Relaxed structures from a DFT study of Ga on As's site near the interface of HfO2 on GaAs(110)

They can include metastable forms and reference structures, such as a clean host or a free molecule. Learned potentials proposed many of the starting structures, and made any amorphous part.

A periodic cell (As47Ga49H4Hf39O78, charge -2), relaxed in r2SCAN:
217
Lattice="11.3358 0 0 0 12.0234 0 -0.0142 0.5917 27.5038" pbc="T T T"
As 7.024 0.101 0.009
Ga 8.146 2.285 0.061
As 6.828 4.377 0.23
As 1.27 0.093 0.36
Ga 2.835 2.033 0.445
As 1.331 4.015 0.402
Ga 8.688 10.364 0.46
Ga 8.482 6.122 0.587
As 7.334 8.297 0.63
Ga 2.684 10.137 0.58
As 1.337 8.048 0.745
Ga 2.652 5.981 0.757
Ga 5.844 0.187 2.212
As 9.788 2.173 2.177
Ga 11.327 0.225 2.414
As 4.296 2.121 2.426
Ga 11.301 4.073 2.42
Ga 5.664 4.173 2.385
As 4.317 10.235 2.389
As 9.929 6.125 2.537
As 4.315 6.198 2.488
Ga 5.701 8.228 2.488
As 9.941 10.237 2.549
Ga 11.242 8.184 2.674
Ga 8.507 2.159 4.292
As 1.409 0.213 4.433
As 7.065 0.173 4.369
Ga 2.895 2.166 4.428
As 7.063 4.146 4.413
As 1.433 4.154 4.396
Ga 2.828 6.187 4.447
Ga 2.845 10.238 4.395
Ga 8.461 6.15 4.489
As 1.438 8.208 4.543
As 7.086 8.19 4.496
Ga 8.478 10.219 4.496
As 9.904 2.183 6.337
Ga 5.654 0.185 6.381
Ga 0.002 4.179 6.394
Ga 5.648 4.174 6.426
As 4.236 6.186 6.448
As 4.217 10.217 6.431
Ga 0.002 0.193 6.455
As 4.233 2.177 6.462
As 9.909 6.185 6.462
Ga 5.63 8.209 6.464
Ga 11.319 8.204 6.509
As 9.913 10.21 6.485
Ga 8.471 2.191 8.339
As 7.058 0.18 8.386
As 1.399 4.192 8.403
As 7.052 4.189 8.433
Ga 2.812 6.199 8.445
Ga 8.457 6.201 8.445
As 1.371 0.193 8.501
Ga 2.813 2.183 8.465
As 1.399 8.204 8.489
As 7.049 8.216 8.461
Ga 2.805 10.222 8.458
Ga 8.481 10.211 8.48
As 9.877 2.214 10.342
Ga 5.613 4.183 10.443
Ga 11.295 4.219 10.38
As 4.239 6.215 10.428
As 9.859 6.205 10.441
Ga 5.624 12.213 10.382
As 4.194 2.179 10.469
Ga 5.64 8.236 10.476
Ga 11.283 8.195 10.467
As 4.18 10.218 10.479
As 9.881 10.203 10.504
Ga 11.284 12.222 10.538
Ga 8.364 2.277 12.257
As 1.439 4.187 12.309
As 7.104 12.208 12.34
Ga 2.832 6.198 12.432
Ga 8.424 6.208 12.438
As 1.369 8.176 12.446
As 6.964 4.257 12.497
As 6.996 8.208 12.511
Ga 2.695 10.243 12.49
Ga 8.464 10.166 12.524
Ga 2.909 2.205 12.607
As 1.34 12.276 12.574
As 9.967 2.259 14.136
Ga 5.471 12.172 14.109
Ga 0.017 4.33 14.244
Ga 5.292 4.167 14.396
Ga 11.188 8.177 14.355
As 9.769 6.143 14.492
As 4.031 6.301 14.54
Ga 5.495 8.279 14.493
As 4.013 10.212 14.471
Ga 11.149 12.178 14.572
Ga 4.069 2.119 14.727
As 9.778 10.173 14.657
H 8.962 2.355 15.258
O 6.385 11.458 15.644
O 1.186 4.393 15.757
H 6.416 8.227 15.754
O 0.62 8.075 16.157
O 0.118 0.669 16.445
O 6.563 4.616 16.504
Hf 1.855 6.368 16.652
Hf 4.337 11.934 16.742
Hf 2.386 3.082 16.788
Hf 8.335 5.722 16.893
O 8.85 7.815 17.05
O 8.951 3.721 17.159
O 3.165 4.79 17.337
Hf 10.39 9.099 17.259
O 2.929 1.162 17.422
O 5.85 1.175 17.419
O 8.445 1.237 17.435
Hf 7.285 11.577 17.354
O 2.761 10.712 17.516
Hf 10.26 2.15 17.61
Hf 6.954 2.832 17.642
O 3.416 7.333 17.604
Hf 5.03 5.559 17.823
O 9.006 10.561 17.905
O 0.529 6.078 17.982
O 6.764 6.671 17.965
O 0.916 2.472 18.086
O 5.381 10.581 18.053
Hf 1.25 12.071 18.105
O 5.265 3.652 18.424
Hf 3.588 9.159 18.527
O 0.304 10.186 18.539
O 9.108 5.816 18.716
O 10.65 0.703 19.016
Hf 8.15 7.724 19.118
O 10.226 8.092 19.106
O 7.191 11.847 19.429
O 5.242 8.407 19.504
O 7.335 3.06 19.633
O 10.391 3.332 19.618
Hf 10.969 5.475 19.643
O 1.484 4.375 19.885
O 4.9 5.533 19.866
O 2.153 8.772 19.886
Hf 9.148 11.568 19.854
O 1.844 0.714 19.981
O 7.818 9.482 20.129
O 4.383 1.97 20.248
Hf 5.964 10.391 20.187
O 3.79 10.539 20.233
Hf 0.181 8.915 20.378
Hf 0.789 2.451 20.457
Hf 5.461 3.512 20.557
O 7.375 6.876 20.768
O 8.978 1.258 21.022
Hf 8.802 3.392 21.001
O 0.649 6.656 20.986
Hf 5.353 7.068 21.102
O 10.321 10.466 21.065
Hf 3.505 0.484 21.186
O 9.568 5.265 21.203
Hf 2.319 5.277 21.514
O 5.486 11.85 21.548
O 3.398 7.11 21.595
O 9.947 7.975 21.788
Hf 3.083 9.195 21.819
O 5.273 9.046 21.908
O 4.044 4.193 21.959
O 7.262 4.41 22.029
O 0.083 1.394 22.089
O 1.122 3.651 22.145
O 1.11 8.959 22.293
Hf 8.272 6.315 22.52
O 8.047 11.29 22.483
O 2.864 1.767 22.598
O 6.023 2.316 22.586
O 3.079 11.055 22.699
Hf 9.284 9.659 22.773
O 9.322 3.016 22.925
Hf 9.59 0.878 22.984
O 5.947 6.63 23.063
Hf 0.166 7.289 23.111
O 1.677 5.912 23.311
O 7.761 8.421 23.323
Hf 6.36 12.323 23.274
O 10.022 6.024 23.636
Hf 4.232 3.047 23.716
Hf 1.016 2.346 23.766
O 10.292 11.142 23.811
Hf 7.53 3.25 23.932
Hf 5.844 8.734 23.884
O 3.563 8.821 23.967
O 7.892 1.252 24.183
O 10.25 8.605 24.256
O 5.652 10.686 24.289
O 4.686 1.033 24.416
O 7.807 5.367 24.431
O 3.973 5.165 24.456
Hf 3.545 11.463 24.598
O 10.758 1.44 24.688
O 2.527 3.233 24.8
O 1.798 12.458 24.763
O 5.834 3.616 24.909
O 0.227 4.194 24.897
Hf 5.773 5.754 25.002
Hf 2.068 5.249 25.192
O 0.921 7.274 25.191
Hf 9.84 5.048 25.368
O 1.004 9.84 25.412
Hf 0.048 11.674 25.445
O 5.675 7.658 25.519
Hf 2.61 8.541 25.676
O 8.779 3.41 25.807
Hf 10.771 8.563 26.133
O 3.477 10.322 26.34
O 3.159 6.714 26.395
O 9.764 6.743 26.578
O 10.033 10.427 26.633
H 3.879 2.572 26.812
H 6.403 8.844 26.948

A periodic cell (As47Ga49H4Hf39O78, charge +2), relaxed in HSE06:
217
Lattice="11.3358 0 0 0 12.0234 0 -0.0142 0.5917 27.5038" pbc="T T T"
Ga 8.205 2.252 0.126
As 1.231 0.097 0.306
As 6.896 4.353 0.298
Ga 2.803 2.042 0.427
As 1.283 4.031 0.425
Ga 8.677 10.365 0.465
Ga 8.483 6.162 0.623
As 7.313 8.315 0.649
Ga 2.647 10.149 0.579
As 1.287 8.069 0.728
Ga 2.606 6.006 0.8
Ga 5.819 0.183 2.183
As 9.787 2.17 2.2
Ga 11.319 0.223 2.395
As 4.27 2.114 2.403
Ga 5.63 4.166 2.407
As 4.286 10.242 2.378
Ga 11.268 4.087 2.453
As 4.295 6.2 2.501
Ga 5.668 8.237 2.491
As 9.93 10.246 2.545
As 9.921 6.141 2.561
Ga 11.221 8.199 2.694
As 7.041 0.171 4.341
Ga 8.475 2.156 4.297
As 1.395 0.214 4.416
Ga 2.876 2.162 4.413
As 7.045 4.148 4.417
As 1.426 4.154 4.396
Ga 2.828 10.243 4.39
Ga 2.815 6.186 4.466
Ga 8.43 6.159 4.491
As 1.435 8.21 4.547
As 7.063 8.198 4.49
Ga 8.454 10.221 4.483
Ga 5.639 0.179 6.349
As 9.883 2.186 6.334
Ga 11.309 0.194 6.426
As 4.231 2.174 6.444
Ga 5.634 4.176 6.423
Ga 11.313 4.182 6.369
As 4.206 10.216 6.424
As 4.23 6.185 6.469
As 9.892 6.187 6.454
Ga 5.613 8.208 6.452
Ga 11.305 8.199 6.507
As 9.902 10.206 6.467
Ga 8.456 2.193 8.331
Ga 2.78 2.181 8.407
As 1.394 4.2 8.366
As 7.04 4.189 8.438
Ga 8.45 6.202 8.43
As 7.037 8.212 8.449
Ga 2.778 10.225 8.422
As 7.063 12.194 8.352
As 1.354 0.193 8.473
Ga 2.809 6.2 8.462
As 1.398 8.196 8.497
Ga 8.477 10.191 8.451
As 9.89 2.216 10.335
Ga 11.304 4.224 10.325
Ga 5.605 12.204 10.303
As 4.183 2.172 10.427
Ga 5.578 4.202 10.413
As 9.864 6.208 10.432
Ga 5.613 8.247 10.432
As 4.221 6.23 10.484
Ga 0.006 8.156 10.505
As 4.158 10.226 10.455
As 9.926 10.163 10.46
Ga 11.261 12.212 10.484
As 7.226 12.246 12.19
Ga 8.48 2.36 12.302
As 1.442 4.218 12.279
Ga 2.662 2.074 12.374
As 6.978 4.25 12.435
Ga 8.372 6.263 12.367
Ga 2.659 10.22 12.419
As 6.977 8.275 12.458
Ga 8.576 10.136 12.476
Ga 2.939 6.166 12.579
As 1.4 8.123 12.558
As 1.215 12.182 12.602
Ga 5.862 11.456 13.905
Ga 4.28 2.571 14.125
As 10.002 2.378 14.227
Ga 11.32 4.53 14.159
As 9.659 6.264 14.418
Ga 11.159 8.211 14.437
Ga 5.613 8.237 14.515
As 3.951 10.224 14.481
Ga 5.83 4.386 14.638
As 4.207 6.246 14.734
As 9.732 10.204 14.693
Ga 11.054 12.241 14.658
H 8.964 2.477 15.321
O 1.191 5.038 15.421
O 6.392 11.657 15.646
H 6.513 8.569 15.751
O 7.106 4.206 16.003
O 0.426 8.024 16.308
O 0.102 0.729 16.505
Hf 4.449 11.827 16.743
Hf 8.395 5.668 16.805
Hf 1.593 6.234 16.837
O 8.696 7.896 17.245
O 3.134 1.248 17.255
O 9.087 3.832 17.365
Hf 10.292 9.053 17.376
Hf 7.338 11.649 17.424
O 5.9 1.197 17.461
O 6.563 6.325 17.461
O 8.559 1.33 17.641
Hf 6.972 2.888 17.646
O 2.817 10.765 17.576
Hf 10.435 2.362 17.681
O 2.931 4.895 17.694
O 3.256 7.458 17.672
O 5.128 3.784 17.828
O 9.048 10.67 17.834
O 5.443 10.491 17.878
O 0.234 5.535 18.033
Hf 1.33 12.204 18.04
Hf 4.677 5.925 18.057
O 1.132 2.452 18.189
Hf 3.243 3.002 18.387
Hf 3.736 9.237 18.57
O 0.126 10.421 18.691
O 8.751 5.979 18.797
Hf 7.444 7.582 18.981
O 10.858 0.93 19.123
O 10.69 7.936 19.069
O 5.301 7.764 19.264
O 7.317 11.787 19.477
O 7.195 3.206 19.667
O 10.47 3.449 19.686
Hf 10.593 5.925 19.673
Hf 9.398 11.683 19.653
O 2.02 0.707 19.929
O 2.196 9.043 19.907
O 7.745 9.29 19.902
O 4.386 2.136 20.019
O 2.288 3.754 20.048
O 4.974 5.222 19.987
O 4.235 10.345 20.273
Hf 0.212 9.137 20.415
Hf 0.774 2.404 20.458
Hf 6.314 10.473 20.662
O 7.274 6.826 20.86
O 8.988 1.238 20.978
Hf 5.564 3.432 20.99
Hf 8.817 3.391 20.955
O 0.713 6.38 21.048
O 10.192 10.588 21.116
O 9.445 5.276 21.245
Hf 3.535 0.572 21.252
Hf 5.289 6.769 21.313
O 3.326 7.051 21.471
Hf 2.296 5.153 21.583
O 5.473 12.112 21.601
O 10.095 8.037 21.695
Hf 3.164 9.149 21.808
O 5.331 8.803 21.906
O 0.203 1.271 22.086
O 0.929 3.682 22.118
O 7.254 4.32 22.122
O 4.155 4.287 22.243
O 1.178 8.9 22.263
O 7.559 10.838 22.339
O 2.931 1.868 22.568
Hf 8.205 6.244 22.615
O 3.087 11.064 22.583
O 5.956 2.307 22.718
Hf 9.227 9.559 22.762
Hf 9.703 0.884 22.889
O 9.345 2.973 22.865
Hf 0.223 7.232 23.095
O 5.917 6.489 23.212
O 1.803 5.881 23.395
O 7.777 8.252 23.361
Hf 6.285 12.263 23.415
O 10.013 6.04 23.643
Hf 0.977 2.4 23.76
O 10.045 11.131 23.813
Hf 5.842 8.638 23.944
O 7.938 1.122 24.049
Hf 4.255 3.033 23.972
Hf 7.634 3.17 24.041
O 3.559 8.828 23.968
O 10.285 8.587 24.192
O 5.566 10.596 24.309
O 4.617 0.948 24.486
O 7.842 5.301 24.503
O 10.743 1.431 24.615
Hf 3.441 11.377 24.582
O 1.742 12.429 24.678
O 2.454 3.207 24.831
O 4.033 5.026 24.802
O 0.209 4.206 24.893
O 5.947 3.518 25.022
Hf 5.84 5.662 25.231
O 0.898 7.264 25.182
Hf 2.055 5.236 25.301
Hf 9.851 5.072 25.408
O 0.971 9.86 25.351
Hf -0.01 11.652 25.418
O 5.707 7.603 25.579
Hf 2.559 8.529 25.696
O 8.841 3.36 25.807
Hf 10.739 8.562 26.106
O 3.425 10.308 26.329
O 3.118 6.754 26.434
O 9.738 6.78 26.579
O 10.011 10.416 26.603
H 3.865 2.613 26.789
H 6.394 8.868 26.963
As 7.017 0.697 27.492

A periodic cell (As47Ga49H4Hf39O78, charge +2), relaxed in HSE06:
217
Lattice="11.3358 0 0 0 12.0234 0 -0.0142 0.5917 27.5038" pbc="T T T"
As 7.034 0.107 -0.001
Ga 8.204 2.258 0.118
As 1.232 0.099 0.31
As 6.896 4.359 0.292
Ga 2.807 2.041 0.432
As 1.294 4.032 0.425
Ga 8.681 10.367 0.468
Ga 8.492 6.161 0.621
As 7.32 8.313 0.649
Ga 2.648 10.151 0.581
As 1.284 8.072 0.724
Ga 2.608 6.013 0.797
Ga 5.826 0.183 2.196
As 9.791 2.17 2.201
Ga 11.323 0.223 2.4
As 4.277 2.114 2.411
Ga 5.636 4.167 2.406
As 4.293 10.24 2.379
Ga 11.28 4.082 2.453
As 4.301 6.201 2.499
Ga 5.677 8.236 2.493
As 9.932 6.137 2.559
As 9.934 10.245 2.552
Ga 11.228 8.198 2.695
Ga 8.482 2.153 4.301
As 1.404 0.21 4.423
As 7.049 0.168 4.36
Ga 2.887 2.156 4.424
As 1.438 4.149 4.401
As 7.052 4.146 4.418
Ga 2.839 10.239 4.393
Ga 2.827 6.182 4.469
Ga 8.442 6.153 4.489
As 1.446 8.207 4.548
As 7.075 8.193 4.492
Ga 8.464 10.219 4.494
As 9.893 2.178 6.341
Ga 5.656 0.167 6.378
Ga 11.321 0.189 6.434
Ga 5.65 4.174 6.432
Ga 11.326 4.171 6.374
As 9.909 6.179 6.449
As 4.218 10.208 6.428
As 4.25 2.167 6.457
As 4.242 6.181 6.475
Ga 5.631 8.204 6.457
Ga 11.318 8.194 6.507
As 9.915 10.201 6.481
Ga 8.477 2.175 8.346
Ga 2.797 2.169 8.416
As 1.408 4.186 8.38
As 7.062 4.176 8.441
Ga 8.466 6.192 8.421
As 7.062 8.207 8.449
Ga 2.794 10.21 8.428
As 7.078 12.182 8.392
Ga 2.816 6.195 8.466
As 1.402 8.19 8.501
Ga 8.508 10.188 8.48
As 1.371 12.204 8.489
Ga 11.291 4.209 10.321
As 4.269 2.168 10.434
As 9.899 2.182 10.361
Ga 5.629 4.235 10.435
As 9.868 6.193 10.424
Ga 5.642 8.236 10.433
Ga 5.649 12.148 10.372
As 4.236 6.225 10.479
Ga 0.007 8.141 10.507
As 4.171 10.202 10.457
As 9.929 10.156 10.518
Ga 11.292 12.187 10.513
Ga 2.5 2.135 12.056
Ga 8.434 2.3 12.295
As 1.425 4.258 12.303
As 7.168 12.195 12.323
Ga 8.38 6.244 12.355
As 6.998 4.236 12.456
As 1.413 8.089 12.534
As 6.99 8.237 12.455
Ga 8.543 10.128 12.535
Ga 2.72 10.152 12.451
Ga 2.985 6.165 12.589
As 1.315 12.171 12.669
Ga 5.632 11.624 14.059
As 9.983 2.356 14.207
Ga 11.28 4.504 14.191
As 9.673 6.284 14.396
Ga 11.21 8.197 14.434
Ga 5.627 8.128 14.505
As 3.966 9.976 14.499
Ga 5.755 4.313 14.604
As 4.197 6.166 14.741
As 9.811 10.189 14.683
Ga 11.076 12.255 14.679
Ga 5.109 1.961 14.991
H 8.971 2.438 15.327
O 1.139 4.996 15.461
H 6.591 8.33 15.71
O 6.449 11.219 15.701
O 7.12 4.304 15.978
O 0.425 8.009 16.318
O 0.11 0.752 16.508
Hf 4.387 11.697 16.642
Hf 8.396 5.736 16.777
Hf 1.597 6.219 16.84
O 5.989 1.331 16.98
O 8.69 7.936 17.235
O 3.191 1.196 17.276
O 9.1 3.878 17.338
Hf 10.288 9.091 17.353
Hf 7.312 11.69 17.397
O 6.561 6.35 17.487
O 2.757 10.709 17.535
Hf 7.039 2.979 17.595
O 8.569 1.385 17.672
Hf 10.443 2.393 17.695
O 2.946 4.878 17.683
O 3.252 7.445 17.687
O 5.151 3.779 17.837
O 9.032 10.724 17.796
O 5.396 10.578 17.979
Hf 1.327 12.198 18.041
O 0.269 5.542 18.078
Hf 4.679 5.925 18.054
O 1.156 2.445 18.185
Hf 3.251 2.989 18.381
Hf 3.697 9.233 18.588
O 0.111 10.438 18.675
O 8.757 6.014 18.779
Hf 7.445 7.615 18.975
O 10.858 0.939 19.121
O 10.675 7.967 19.06
O 5.297 7.806 19.27
O 7.272 11.852 19.45
O 7.203 3.231 19.649
Hf 9.36 11.718 19.633
O 10.471 3.448 19.674
Hf 10.587 5.971 19.674
O 2.012 0.7 19.929
O 2.166 9.038 19.909
O 7.74 9.346 19.867
O 4.4 2.125 20
O 2.303 3.75 20.047
O 4.975 5.244 19.983
O 4.174 10.362 20.296
Hf 0.187 9.167 20.409
Hf 0.78 2.409 20.454
Hf 6.272 10.498 20.607
Hf 8.816 3.406 20.943
O 7.276 6.861 20.854
O 8.974 1.258 20.972
Hf 5.567 3.442 20.967
O 0.707 6.395 21.058
O 10.166 10.619 21.099
Hf 3.525 0.568 21.249
O 9.441 5.291 21.233
Hf 5.286 6.8 21.3
O 3.321 7.065 21.469
Hf 2.294 5.162 21.575
O 5.462 12.121 21.583
O 10.081 8.055 21.681
Hf 3.144 9.161 21.82
O 5.319 8.828 21.899
O 0.202 1.281 22.081
O 0.927 3.692 22.11
O 7.251 4.334 22.108
O 4.152 4.288 22.228
O 1.156 8.925 22.263
O 7.54 10.846 22.306
O 2.922 1.875 22.559
Hf 8.199 6.258 22.605
O 3.078 11.078 22.601
O 5.958 2.316 22.698
Hf 9.21 9.579 22.747
Hf 9.701 0.896 22.878
O 9.343 2.986 22.857
Hf 0.218 7.245 23.085
O 5.914 6.504 23.198
O 1.801 5.892 23.388
O 7.771 8.267 23.355
Hf 6.286 12.266 23.392
O 10.008 6.053 23.632
Hf 0.976 2.411 23.756
O 10.034 11.142 23.806
Hf 5.838 8.655 23.932
O 7.933 1.13 24.036
Hf 4.253 3.044 23.952
Hf 7.627 3.177 24.026
O 3.554 8.831 23.964
O 10.273 8.6 24.182
O 5.564 10.611 24.307
O 4.622 0.964 24.472
O 7.837 5.311 24.491
O 10.739 1.44 24.607
Hf 3.443 11.4 24.589
O 1.739 12.445 24.686
O 2.456 3.217 24.825
O 4.03 5.041 24.787
O 0.207 4.216 24.889
O 5.942 3.53 25.007
Hf 5.837 5.676 25.215
O 0.894 7.276 25.173
Hf 2.054 5.247 25.292
O 0.965 9.871 25.347
Hf 9.844 5.079 25.395
Hf 11.319 11.663 25.412
O 5.707 7.615 25.568
Hf 2.555 8.54 25.691
O 8.834 3.368 25.798
Hf 10.733 8.57 26.092
O 3.423 10.317 26.328
O 3.114 6.764 26.429
O 9.738 6.783 26.571
O 10.009 10.426 26.6
H 3.868 2.607 26.794
H 6.401 8.859 26.963

A periodic cell (As47Ga49H4Hf39O78, charge +1, net moment 1 μB), relaxed in HSE06:
217
Lattice="11.3358 0 0 0 12.0234 0 -0.0142 0.5917 27.5038" pbc="T T T"
Ga 8.205 2.265 0.119
As 1.228 0.105 0.31
As 6.893 4.365 0.295
Ga 2.803 2.049 0.432
As 1.286 4.04 0.427
Ga 8.679 10.372 0.47
Ga 8.486 6.169 0.624
Ga 2.644 10.157 0.582
As 1.281 8.078 0.729
As 7.313 8.322 0.654
Ga 2.606 6.018 0.801
Ga 5.821 0.192 2.194
As 9.786 2.179 2.202
Ga 11.319 0.231 2.403
As 4.27 2.123 2.409
Ga 5.631 4.176 2.411
As 4.285 10.25 2.383
Ga 11.273 4.094 2.458
As 4.293 6.209 2.507
Ga 5.669 8.245 2.501
As 9.921 6.148 2.565
As 9.928 10.253 2.554
Ga 11.223 8.207 2.701
Ga 8.476 2.165 4.305
As 1.394 0.222 4.425
As 7.04 0.179 4.354
Ga 2.879 2.17 4.425
As 1.427 4.162 4.405
As 7.042 4.157 4.423
Ga 2.831 10.251 4.403
Ga 2.818 6.195 4.481
Ga 8.431 6.166 4.5
As 7.063 8.206 4.5
Ga 8.456 10.229 4.499
As 1.435 8.219 4.557
As 9.884 2.194 6.341
Ga 5.641 0.187 6.37
Ga 11.31 0.201 6.442
Ga 5.635 4.184 6.439
Ga 11.315 4.191 6.384
As 4.206 10.224 6.438
As 4.228 2.182 6.456
As 4.227 6.195 6.487
As 9.892 6.196 6.462
Ga 5.617 8.217 6.47
Ga 11.306 8.209 6.522
As 9.9 10.214 6.485
Ga 8.461 2.199 8.347
Ga 2.781 2.187 8.429
As 1.394 4.207 8.38
As 7.042 4.196 8.448
Ga 8.452 6.208 8.445
Ga 2.78 10.233 8.447
As 7.064 12.202 8.373
As 1.351 0.199 8.488
Ga 2.806 6.211 8.49
As 1.389 8.209 8.516
As 7.039 8.221 8.466
Ga 8.482 10.202 8.485
As 9.897 2.221 10.345
Ga 5.603 12.221 10.331
As 4.177 2.185 10.439
Ga 5.582 4.202 10.432
Ga 11.315 4.228 10.351
As 9.865 6.21 10.443
Ga 5.603 8.257 10.45
As 4.219 6.232 10.505
Ga 11.323 8.173 10.529
As 4.152 10.239 10.477
As 9.904 10.189 10.512
Ga 11.275 12.221 10.52
As 7.173 12.25 12.247
Ga 8.443 2.345 12.283
As 1.449 4.207 12.302
Ga 8.353 6.257 12.367
Ga 2.763 2.125 12.477
As 6.962 4.25 12.455
As 6.966 8.266 12.468
Ga 2.667 10.226 12.47
Ga 8.519 10.152 12.531
Ga 2.935 6.154 12.613
As 1.407 8.124 12.556
As 1.266 12.226 12.615
Ga 5.651 11.815 14.004
Ga 4.49 2.235 14.214
As 9.977 2.367 14.212
Ga 11.298 4.517 14.158
As 9.653 6.269 14.409
Ga 11.165 8.209 14.428
Ga 5.609 8.242 14.525
As 3.987 10.161 14.493
Ga 5.729 4.302 14.642
Ga 11.077 12.25 14.636
As 9.761 10.207 14.698
As 4.207 6.242 14.753
H 8.939 2.448 15.307
O 1.138 5.021 15.451
H 6.551 8.49 15.747
O 6.449 11.526 15.663
O 7.078 4.217 16.004
O 0.423 8.021 16.308
O 0.102 0.744 16.5
Hf 4.443 11.835 16.703
Hf 8.374 5.667 16.778
Hf 1.599 6.242 16.821
O 8.69 7.911 17.24
O 3.134 1.253 17.261
O 9.095 3.842 17.337
O 5.913 1.203 17.42
Hf 10.283 9.067 17.358
Hf 7.32 11.645 17.422
O 6.555 6.337 17.468
Hf 6.97 2.895 17.626
O 2.808 10.779 17.569
O 8.568 1.335 17.662
Hf 10.43 2.364 17.661
O 2.935 4.9 17.687
O 3.257 7.473 17.68
O 5.13 3.787 17.849
O 9.043 10.675 17.843
O 5.428 10.511 17.899
Hf 4.67 5.939 18.048
Hf 1.334 12.22 18.032
O 0.275 5.56 18.067
O 1.132 2.465 18.188
Hf 3.242 3.012 18.377
Hf 3.733 9.262 18.559
O 0.124 10.437 18.686
O 8.753 5.982 18.777
Hf 7.448 7.589 18.966
O 10.863 0.947 19.122
O 10.676 7.956 19.069
O 5.3 7.779 19.269
O 7.315 11.804 19.495
Hf 9.393 11.706 19.637
O 7.194 3.219 19.661
O 10.465 3.464 19.678
Hf 10.588 5.949 19.665
O 2.015 0.716 19.93
O 2.189 9.058 19.905
O 7.729 9.293 19.904
O 4.384 2.14 20.023
O 2.29 3.762 20.045
O 4.959 5.237 19.991
O 4.218 10.365 20.277
Hf 0.769 2.418 20.443
Hf 0.205 9.16 20.401
Hf 6.305 10.488 20.648
Hf 8.815 3.403 20.942
O 7.274 6.83 20.851
O 8.987 1.258 20.977
Hf 5.561 3.446 20.975
O 0.705 6.389 21.057
O 10.18 10.607 21.109
Hf 3.53 0.578 21.248
O 9.442 5.288 21.242
Hf 5.288 6.794 21.295
O 3.322 7.064 21.475
Hf 2.296 5.163 21.576
O 5.465 12.12 21.606
O 10.087 8.05 21.69
Hf 3.155 9.162 21.8
O 5.321 8.821 21.905
O 0.203 1.282 22.08
O 0.931 3.691 22.114
O 7.251 4.33 22.118
O 4.147 4.284 22.244
O 1.169 8.917 22.259
O 7.551 10.847 22.34
O 2.927 1.869 22.575
Hf 8.202 6.255 22.604
O 3.081 11.074 22.587
O 5.958 2.317 22.714
Hf 9.221 9.574 22.753
Hf 9.703 0.899 22.88
O 9.344 2.987 22.86
Hf 0.221 7.244 23.083
O 5.912 6.503 23.202
O 1.802 5.893 23.392
O 7.774 8.264 23.355
Hf 6.286 12.271 23.412
O 10.01 6.054 23.639
Hf 0.982 2.408 23.75
O 10.044 11.144 23.809
Hf 5.84 8.65 23.936
O 7.938 1.134 24.045
Hf 4.254 3.04 23.966
Hf 7.627 3.18 24.025
O 3.554 8.842 23.97
O 10.278 8.6 24.187
O 5.566 10.606 24.315
O 4.618 0.957 24.487
O 7.839 5.311 24.494
O 10.746 1.444 24.609
Hf 3.443 11.385 24.58
O 1.742 12.435 24.683
O 2.453 3.217 24.83
O 4.031 5.038 24.799
O 0.208 4.219 24.893
O 5.945 3.53 25.017
Hf 5.839 5.674 25.216
O 0.895 7.276 25.178
Hf 2.052 5.247 25.295
Hf 9.846 5.082 25.399
O 0.966 9.87 25.352
Hf -0.014 11.665 25.412
O 5.708 7.613 25.573
Hf 2.555 8.54 25.693
O 8.836 3.372 25.803
Hf 10.735 8.573 26.098
O 3.42 10.318 26.331
O 3.114 6.766 26.434
O 9.735 6.788 26.576
O 10.007 10.427 26.601
H 3.863 2.617 26.794
H 6.393 8.874 26.968
As 7.018 0.705 27.499
